DFT results

C8H8F6N2O4S2 in Cc by r2SCAN+rVV10 shifted to the HSE06 gap → static index of refraction (electronic only) 1.60, electronic part of the relative permittivity (ε_el) 2.55, 589 nm refractive index 1.62, optical anisotropy Δn in the long-wavelength limit 0.069, birefringence at 589 nm 0.075, Abbe number (ν_d) 47
RbKMgH4 in Cmcm by r2SCAN shifted to the HSE06 gap → static index of refraction (electronic only) 1.71, electronic part of the relative permittivity (ε_el) 2.93, 589 nm refractive index 1.76, optical anisotropy Δn in the long-wavelength limit 0.003, birefringence at 589 nm 0.002, Abbe number (ν_d) 23
CdPaTaO6 in P-31c by r2SCAN shifted to the HSE06 gap → static index of refraction (electronic only) 2.07, electronic part of the relative permittivity (ε_el) 4.30, 589 nm refractive index 2.12, optical anisotropy Δn in the long-wavelength limit 0.207, birefringence at 589 nm 0.225, Abbe number (ν_d) 31
Cs2TlV3F12 in P-1 by r2SCAN+U shifted to the HSE06 gap → static index of refraction (electronic only) 1.58, electronic part of the relative permittivity (ε_el) 2.48, 589 nm refractive index 1.60, optical anisotropy Δn in the long-wavelength limit 0.048, birefringence at 589 nm 0.046, Abbe number (ν_d) 31